| Formula | Space group | System | Theory | Elastic strain energy [meV/atom] | Uniaxial stress (+ tensile, − compressive) [GPa] |
|---|---|---|---|---|---|
| Hf2ZrVMn2Si4 | Cm | +0.8% uniaxial strain along [010] | PET-OMAD-S (machine-learned potential) | 0.465 | 1.302 |